DFT results

Formula & Space group & Theory & Shear modulus [GPa] & E [GPa] & Poisson's ratio σ & ρ_calc [g/cc] & Bulk modulus −V(∂P/∂V) [GPa] & Universal anisotropy index (5G_V/GR + KV/KR − 6) & observed \\
\hline
yttrium palladium germanide Y4Pd3Ge & Pmm2, orthorhombic & r2SCAN meta-GGA & 26.9 & 73.3 & 0.36 & 6.85 & 87.4 & 0.60 & - \\
Zn4P6ON12 & I-43m & r2SCAN meta-GGA & 91.2 & 232 & 0.27 & 4.06 & 169 & 0.21 & - \\
As2S3 & C2/m & r2SCAN+rVV10 & 19.1 & 45.8 & 0.20 & 3.75 & 18.3 & 3.0 & As2S3 (amorphous): shear modulus 6 GPa, Poisson's ratio 0.295, bulk modulus 13 GPa (adiabatic); As2S3 (amorphous, glass): Young's modulus 16 GPa; As2S3 (orpiment, P21/c): density 3.49 g/cm³ (specific gravity) \\
Ba2Sn3Ge2 & C2/m & r2SCAN meta-GGA & 20.2 & 51.2 & 0.27 & 5.83 & 35.8 & 0.87 & - \\
Ti3NSe & Cmcm, orthorhombic & r2SCAN meta-GGA & 85.3 & 218 & 0.28 & 5.86 & 158 & 0.45 & - \\
lanthanum chromium sulfide LaCr6S8 & R-3, rhombohedral & r2SCAN meta-GGA & 38.1 & 96.1 & 0.26 & 4.22 & 64.7 & 0.50 & - \\
intermetallic Zr10Bi7 & P-31m, trigonal & r2SCAN meta-GGA & 43.3 & 114 & 0.32 & 9.75 & 103 & 0.28 & - \\
B2 HfCo & Pm-3m & r2SCAN meta-GGA & 85.6 & 216 & 0.26 & 12.4 & 152 & 0.01 & - \\
HfZrMoRh & P4mm & r2SCAN meta-GGA & 53.6 & 146 & 0.36 & 10.9 & 174 & 0.89 & - \\
AgK2PS4 & P-1, triclinic & r2SCAN+rVV10 & 10.0 & 26.4 & 0.31 & 2.88 & 22.9 & 1.9 & - \\
intermetallic Ta3Nb8 & C2/m, monoclinic & r2SCAN meta-GGA & 37.3 & 105 & 0.40 & 10.8 & 182 & 0.74 & - \\
cesium holmium sulfide CsHoS2 & P63/mmc, hexagonal & r2SCAN+rVV10 & 29.3 & 73.2 & 0.25 & 5.34 & 48.8 & 0.04 & - \\
BiAgGe2S6 & C2/c, monoclinic & r2SCAN meta-GGA & 15.6 & 41.9 & 0.35 & 4.59 & 44.4 & 0.72 & - \\
magnesium iridium platinum germanide Mg2Ir3PtGe4 & P-4m2, tetragonal & r2SCAN meta-GGA & 35.2 & 98.1 & 0.39 & 10.8 & 153 & 1.4 & - \\
calcium silver scandium fluoride CaAgScF6 & P42nm, tetragonal & r2SCAN meta-GGA & 16.2 & 45.0 & 0.39 & 3.68 & 65.2 & 4.2 & - \\
intermetallic CeZnGa & P63/mmc, hexagonal & r2SCAN meta-GGA & 50.3 & 119 & 0.18 & 6.88 & 59.1 & 0.79 & - \\
CuYOTe & P4/nmm, tetragonal & r2SCAN meta-GGA & 31.2 & 83.0 & 0.33 & 6.60 & 80.3 & 1.5 & - \\
Ba3AgAl & P21/m & r2SCAN meta-GGA & 7.2 & 19.0 & 0.31 & 4.33 & 16.6 & 0.84 & - \\
intermetallic SrPdPtGa2 & P4/nmm, tetragonal & r2SCAN meta-GGA & 23.1 & 64.2 & 0.39 & 8.86 & 98.7 & 1.3 & - \\
Cu3Ru4O12 & Im-3 & r2SCAN meta-GGA & 109 & 284 & 0.30 & 6.61 & 241 & 0.48 & - \\
Ca5Mg & P4/mmm & r2SCAN meta-GGA & 10.2 & 26.2 & 0.28 & 1.58 & 19.8 & 4.9 & - \\
intermetallic LuCuAl & P-62m, hexagonal & r2SCAN meta-GGA & 48.4 & 125 & 0.29 & 8.23 & 97.5 & 1.5 & - \\
intermetallic CaPt2In7 & I4/mmm, tetragonal & r2SCAN meta-GGA & 26.4 & 69.9 & 0.32 & 8.64 & 65.3 & 0.11 & - \\
potassium tetrabromogallate & R3c, rhombohedral & r2SCAN+rVV10 & 3.2 & 8.8 & 0.37 & 3.58 & 11.2 & 4.0 & - \\
VNi6Sn & P4/mmm & r2SCAN meta-GGA & 93.0 & 243 & 0.31 & 9.25 & 208 & 0.46 & - \\
Ag2BaGeAs & I4mm, tetragonal & r2SCAN meta-GGA & 32.7 & 83.3 & 0.27 & 7.15 & 61.0 & 0.19 & - \\
barium palladium indium germanide BaPdIn2Ge & I4mm, tetragonal & r2SCAN meta-GGA & 29.0 & 75.2 & 0.30 & 7.25 & 61.2 & 0.15 & - \\
MgCl2·H2O & Pnma, orthorhombic & r2SCAN+rVV10 & 7.6 & 20.9 & 0.37 & 2.10 & 27.4 & 15 & - \\
barium copper oxide Ba4Cu2O7 & P21/c, monoclinic & r2SCAN meta-GGA & 42.6 & 110 & 0.29 & 6.28 & 88.7 & 0.15 & - \\
La4Sr2P3O2 & I4/mmm, tetragonal & r2SCAN+rVV10 & 36.4 & 93.5 & 0.29 & 5.18 & 72.7 & 0.22 & - \\
intermetallic YbCu2 & P63/mmc, hexagonal & r2SCAN meta-GGA & 34.8 & 91.9 & 0.32 & 10.2 & 84.9 & 0.10 & - \\
cerium nickel silicide Ce3Ni6Si2 & Im-3m, cubic & r2SCAN meta-GGA & 51.0 & 132 & 0.29 & 8.16 & 107 & 0.24 & - \\